First-principles data

InGaZnO₄ quenched into the amorphous state at 270 K ps⁻¹, O atom (bonded to 2 Ga and 1 Zn; 3.17 Å from the defect) at interstitial H (charge -1; as H on metal; nearest metals Ga at 1.7 Å, Ga at 1.8 Å, Ga at 2.5 Å, In at 2.8 Å and Ga at 3.2 Å)
functional: LAK on r2SCAN geometries
remark: such values missed their lab check; a learned potential made the glass; usually not the lowest form at this charge; includes a lasting rearrangement of the glass; the sign means little, as η is near 1
¹⁷O quadrupole coupling constant (C_Q): -4.15 MHz

gas-phase reaction AlH2(iPr) → AlH2 + iPr
functional: a collision-limit estimate on CCSD(T)//PBE0-D3(BJ)
remark: not checked against measurements
log10 of the upper limit to the high-pressure-limit rate constant (s⁻¹) at 200 °C: -14.4
log10 of the upper limit to the high-pressure-limit rate constant (s⁻¹) at 300 °C: -8.7
log10 of the upper limit to the high-pressure-limit rate constant (s⁻¹) at 400 °C: -4.7

the Si vacancy on Ca/Si-terminated CrB-type CaSi(001), ideal cut
functional: GGA-PBEsol
remark: not checked against measurements; this ideal face wouldn't be stable in equilibrium
E_f^eff at 300 °C (relative to stoichiometric bulk): 0.03 eV

Al(N(CH₃)₂)3(ads) on RhAl(110) terminated by a mixed Al/Rh layer
functional: RPBE//rev-vdW-DF2
remark: the same calculation in rev-vdW-DF2 missed its lab check
energy of adsorption (negative = exothermic): -0.83 eV
formation energy referenced to solid Al and gas-phase CH₄, NH₃ and H₂: 5.62 eV

Cl in place of one Al atom 2.3 Å below the Al-terminated θ-CuAl2(001) surface, Cl relaxes off the site
functional: RPBE on rescaled rev-vdW-DF2 geometries
remark: the same calculation in rev-vdW-DF2 missed its lab check on pure metals; metastable, as a structure with a displaced host atom lies over 1 eV lower
energy to replace one aluminum atom with chlorine, referred to gaseous HCl less half a molecule of H₂ and to solid aluminum: 2.46 eV
segregation energy ΔE_seg referenced to a like site 4.7 Å beneath the surface (negative values favour this site): 0.25 eV

interstitial O at the Σ5 (210)[001] symmetric tilt grain boundary in CsCl-type NiAl, one solute atom per 0.73 nm²
functional: r²SCAN
remark: not checked against measurements; the host has moments that may be an artifact
Δ(2γ_int) per solute atom in the Rice-Wang model, solute at its most stable site on either fracture surface (negative = embrittling): -1.25 eV
solute-induced change in work of separation, with the solute at its most stable site on either fracture surface: -0.27 J/m²
energy to transfer the solute from an interstitial site in bulk NiAl to its most stable site on either fracture surface: -3.47 eV

gaseous MgPh2
functional: PBE0-D3(BJ)
electric dipole moment: 0.01 D
highest occupied molecular orbital (HOMO) energy: -6.78 eV
calculated E_gap (HOMO-LUMO): 5.98 eV
E_ZPVE: 472.3 kJ/mol
absolute entropy at 298 K (standard state): 450 J/(mol K)
strongest IR band position (harmonic): 441 cm⁻¹

gaseous V(OH), name: hydroxovanadium
functional: r2SCAN-D4//ωB97X-D3(BJ)
remark: not checked against measurements
vertical ionisation energy (VIE): 7.10 eV
adiabatic ionization energy (AIE): 6.95 eV
vertical electron affinity (VEA): 0.49 eV
EA_adiab: 0.51 eV
vertical detachment energy of the anion: 0.54 eV

diamond cubic elemental silicon, W on a lattice site, charge q = 0, 2S = 2
functional: HSE
remark: from a small supercell, whose images affect the defect strongly
direction-independent on-site spring constant k of tungsten: 16.4 eV/Å²

SrF₂ (111), reaction Sr* + F* + C2H6(g) → Sr(C2H5)* + HF(g) at a top Sr atom (originally bonded to 7 F), 1.29 nm² surface cell
functional: r2SCAN+rVV10
remark: not checked against measurements
reaction energy of ligand uptake: 3.31 eV

2H-tungsten(IV) selenide, W-site Mo, 2H polytype, at the measured lattice, charge 0, atom: W with 6 Se at 2.52 to 2.53 Å, 3.3 Å from the defect
functional: HSE06 ΔSCF on r2SCAN geometries
remark: such values missed their lab check, which had only other elements
W 4f core-level shift (CLS) referenced to the ideal bulk crystal: 0.01 eV

[Al(C₁₀H₁₂N₂O₈)(OH)]2- (solvent: water), octahedral, singlet, ligand bound by 2 amine N and 3 carboxyl O; ligand, in any protonation state: ethylenediaminetetraacetate
functional: B3LYP-D4/C-PCM with no outer waters
highest harmonic vibrational frequency: 3851 cm⁻¹

wurtzite zinc monoxide (P6₃mc), Zn-site Ag, Δμ_i = 0 for all elements, relative to the elemental phases
functional: HSE
remark: not checked against measurements
midgap formation energy: 4.59 eV
stable charge state q at midgap E_F: -1 e
defect formation energy at the valence band maximum (q = +1): 4.41 eV
defect formation energy at the valence band maximum (q = 0): 4.74 eV
defect formation energy at the valence band maximum (q = -1): 5.86 eV

uncovered (110) surface of TiO₂ in the rutile structure, ligand transfer O* + SOCl2 → O-SOCl* + Cl*, which hands Cl to a top Ti atom (originally bonded to 5 O), 1.15 nm² surface cell
functional: ωB97M-V//r2SCAN+rVV10
remark: not checked against measurements; sensitive to the slab's thickness
energy barrier from the adsorbed state: 0.50 eV
transition state energy with respect to the separated reactants: -0.61 eV
reverse barrier: 1.72 eV
maximum energy climb along the reaction path, from any state to a later one: 0.50 eV

gaseous ZrCl4(NH3)⁺, doublet, cation of: amminetetrachlorozirconium
functional: ωB97X-D3(BJ)
energy of zero-point vibrations: 1.204 eV

amorphous HfO₂ with an initial OH coverage of 6.7 nm⁻², after substitution of 1.7 OH/nm² by F, 1.20 nm² surface cell
functional: r2SCAN+rVV10
remark: one patch of a glass that a learned potential made
average Bader charge on added F atoms coordinated to 1 Hf: -0.75 e
d(F-Hf), mean for added F bonded to 1 Hf: 1.952 Å

α-cristobalite SiO2(101) with 4.9 single silanols per nm², after adsorbing 1.2 HF per nm², reaction HF(g) → HF(surface, split or whole), 1.63 nm² cell
functional: (RPA+rSE)@PBEsol//r2SCAN+rVV10
remark: not checked against measurements
average reaction energy from zero to this coverage: -1.02 eV

amorphous mixed oxide of indium, gallium and zinc in the atomic proportions 5:1:3, O atom (bonded to 4 In; 3.91 Å from the defect) at an O vacancy holding two H (charge 0; as two H on metals; the missing O was bonded to 3 In and 1 Ga; nearest metals Ga at 1.9 Å, In at 2.3 Å, In at 2.3 Å, In at 2.4 Å and In at 3.5 Å)
functional: r²SCAN
remark: not checked against measurements; a learned potential made the glass; with the core hole its sign may differ
O 1s binding energy shift without final-state effects, relative to the O average in the defect-free film: 0.15 eV
O 1s BE shift (initial state only, same atom, defective minus pristine): 0.05 eV

Y-substituted rutile TiO₂ (8-f.u. supercell, 2 Y_Ti, 1 oxygen vacancy), most stable candidate in the search, (101) layer of P1 symmetry locked in plane to the IrO₂ lattice
functional: HSE06 on r2SCAN+rVV10 geometries
remark: not checked against measurements; the rutile cell is partly reconstructed
calculated electronic band gap: 4.24 eV

the gas-phase dissociative ionization e⁻ + GaMe(dmae) → GaMe⁺ + dmae + 2 e⁻, dmae: 2-dimethylaminoethoxo
functional: ωB97M-V//ωB97X-D3(BJ)
remark: not checked against measurements
thermodynamic threshold energy at 0 K: 10.57 eV

bare Rh(111) surface, Cl atom (bonded to Hf) of intact adsorbed HfCl4, surface coverage 1.01 nm⁻²
functional: RPBE ΔSCF on r2SCAN+rVV10 geometries
remark: its lab check passed, but had no case like this
E_B(Cl 2p3/2) (E_F = 0, calibrated to one experimental line): 198.17 eV

ZrB2 (P6/mmm), Ru migration by the interstitial mechanism
functional: RPBE on r2SCAN geometries
remark: not checked against measurements; may not be converged with the cell's size
solution energy at the highest saddle point, relative to bulk Ru: 10.90 eV

4H-carborundum, C-site O neighboring a Si vacancy defect, 4H polytype, charge 0, spin 1, on the hexagonal site of C and the quasi-cubic site of Si, about Cs symmetry, nucleus: Si with 4 C at 1.82 to 1.90 Å, 1.82 Å from the atom with the most spin, mean of 2 alike, the higher in isotropic coupling's size of 2 such
functional: DD-PBE0 on HSE06 geometries
remark: the isotropic part lacks core polarization
²⁹Si a_iso: 13.0 MHz
²⁹Si anisotropic hyperfine parameter b (with A∥ = a + 2b): 0.10 MHz

O vacancy with added F near the interface of amorphous HfO2 on monolayer WSe2, 2.0 Å deep in a-HfO₂, measured from interface 1
functional: HISS
remark: one site in one model; shallow levels aren't counted; includes a wider rearrangement of the stack
stable charge state q for all Fermi levels in the gap of the WSe₂ monolayer: 1 e